DFT results

r²SCAN on HSE06 geometries gives the fluorine-boron pair (F(i)–B(C)) in 4H-silicon carbide (4H polytype, charge +1, spin 1/2, on the quasi-cubic site of C, about Cs symmetry, nucleus: C with 4 Si at 1.89 to 1.90 Å, 3.05 Å from the atom with the most spin, mean of 2 alike) (remark: in a test radical the isotropic part was over 25% off the all-electron value) an A_iso(¹³C) of 16.0 MHz and an axial component b of the carbon-13 hyperfine tensor (A∥ = a + 2b) of 5.66 MHz.
DD-PBE0 on HSE06 geometries predicts that the hydrogen-vacancy pair (H(i)–Vac(C)) in cubic diamond (carbon) (charge 0, spin 3/2, about C3v symmetry, nucleus: C with 4 C at 1.54 Å, 2.52 Å from the atom with the most spin, mean of 3 alike, the higher in isotropic coupling's size of 2 such) (remark: a state with opposed spins is lower; not HSE06's ground state) has an A_iso(¹³C) of 3.96 MHz, an axial component b of the carbon-13 hyperfine tensor (A∥ = a + 2b) of -0.43 MHz and an atomic spin population (Voronoi partitioning) of 0.014 electrons.